First-principles data

According to r2SCAN, fluorine in an interstitial position complexed with a sulfur substitutional in diamond cubic silicon in Fd-3m (charge +1, C1 symmetry, atom: the defect's S, with 3 Si and 1 F as neighbours) has a highest local vibrational mode (LVM) frequency with only this atom allowed to move of 298 cm⁻¹, a second-highest vibrational wavenumber from the single-atom partial Hessian (all other atoms frozen) of 292 cm⁻¹ and an Einstein wavenumber along the softest principal axis (all other atoms fixed) of 260 cm⁻¹. According to r2SCAN, C on Si's site next to a vacancy of N in beta-Si3N4 in P63/m (charge +3, Cs symmetry, atom: the defect's C, with 3 N as neighbours) has a highest local vibrational mode (LVM) frequency with only this atom allowed to move of 1099 cm⁻¹, a second-highest vibrational wavenumber from the single-atom partial Hessian (all other atoms frozen) of 1044 cm⁻¹ and an Einstein wavenumber along the softest principal axis (all other atoms fixed) of 690 cm⁻¹. At the PBEsol at r2SCAN's lattice level, an oxygen dopant on a carbon site complexed with a boron dopant on a carbon site in 4H-silicon carbide (4H polytype, charge -1, C1 symmetry, atom: the defect's O, with 2 Si as neighbours) shows a highest local vibrational mode (LVM) frequency with only this atom allowed to move of 792 cm⁻¹. At the r2SCAN level, N on O's site next to N on O's site in β-Ga2O3 in C2/m (charge 0, at a 3-fold site of O, C2h symmetry, atom: the other of the defect's two N, with 1 N and 3 Ga as neighbours) shows a highest local vibrational mode (LVM) frequency with only this atom allowed to move of 668 cm⁻¹, a second-highest vibrational wavenumber from the single-atom partial Hessian (all other atoms frozen) of 666 cm⁻¹ and an Einstein wavenumber along the softest principal axis (all other atoms fixed) of 625 cm⁻¹. According to r2SCAN, C on Al's site next to Ga on Al's site in alpha-Al2O3 in R-3c (charge +1, C1 symmetry, atom: the defect's C, with 3 O as neighbours) has a highest local vibrational mode (LVM) frequency with only this atom allowed to move of 1240 cm⁻¹, a second-highest vibrational wavenumber from the single-atom partial Hessian (all other atoms frozen) of 1228 cm⁻¹ and an Einstein wavenumber along the softest principal axis (all other atoms fixed) of 719 cm⁻¹. According to r2SCAN, fluorine in an interstitial position in wurtzite gallium nitride (charge +1, C1 symmetry, atom: the defect's F, with 1 N and 1 Ga as neighbours) has a highest local vibrational mode (LVM) frequency with only this atom allowed to move of 628 cm⁻¹, a second-highest vibrational wavenumber from the single-atom partial Hessian (all other atoms frozen) of 259 cm⁻¹ and an Einstein wavenumber along the softest principal axis (all other atoms fixed) of 103 cm⁻¹. At the r2SCAN level, carbon in an interstitial position in alpha-quartz silica (charge -2, C1 symmetry, atom: the defect's C, with 1 O and 2 Si as neighbours) shows a highest local vibrational mode (LVM) frequency with only this atom allowed to move of 1017 cm⁻¹, a second-highest vibrational wavenumber from the single-atom partial Hessian (all other atoms frozen) of 852 cm⁻¹ and an Einstein wavenumber along the softest principal axis (all other atoms fixed) of 377 cm⁻¹. At the r2SCAN level, hydrogen in an interstitial position complexed with a strontium dopant on a hafnium site in monoclinic HZO in Pc (polar orthorhombic phase, Hf and Zr in alternate (001) planes, charge -1, C1 symmetry, atom: the defect's H, with 1 O, 1 Zr and 1 Hf as neighbours) shows a highest local vibrational mode (LVM) frequency with only this atom allowed to move of 3512 cm⁻¹, a second-highest vibrational wavenumber from the single-atom partial Hessian (all other atoms frozen) of 937 cm⁻¹ and an Einstein wavenumber along the softest principal axis (all other atoms fixed) of 634 cm⁻¹.